| Crystal | Case | Functional | Remark | Result |
|---|---|---|---|---|
| chlorine-covered germanium (001) 2×1 surface | reaction SiH3(g) + Cl* → SiH3Cl(g) (abstraction by a radical) at a surface Sn atom next to Ge, surface cell area 2.56 nm² | HSE06-D3(BJ)//r²SCAN+rVV10 with a ωB97M-V cluster correction | r2SCAN+rVV10 missed its lab check on barriers; no saddle was found | overall activation energy, largest rise from any state to a later one, with desorption included 0.33 eV |
| hydroxylated m-HfO2(-111) with 2.3 terminal and 2.3 bridging OH per nm² | reaction O-H* + GeCl4 → O-GeCl3* + HCl (first ligand exchange), 1.31 nm² surface cell | rev-vdW-DF2//r²SCAN+rVV10 | r2SCAN+rVV10 missed its lab check on barriers; other bonds change too; the path ends above the lowest product, and the step's own rise may be far lower; the saddle may be that of another motion | overall activation energy (maximum energy increase from any state to any later state, including desorption) 1.51 eV |
| F-covered Re(0001) (3.8 F atoms per nm² on the terrace) | etch step *ReF4 + *F → ReF5(g) (the Re is an adatom, and takes F from the terrace), surface unit cell of 1.05 nm² | r²SCAN+rVV10 | not checked against measurements; the open-shell product is less sure | overall energy barrier, desorption included (largest energy rise from any state to any later state) 4.05 eV |
| InF3(01-12) slab | ligand transfer F* + HI → I* + HF, which hands I to a top In atom (originally bonded to 6 F), surface unit cell of 1.17 nm² | RPBE//r²SCAN+rVV10 | r2SCAN+rVV10 missed its lab check on barriers; a more strongly bound state lies off this path | overall energy barrier, desorption included (largest energy rise from any state to any later state) 0.28 eV |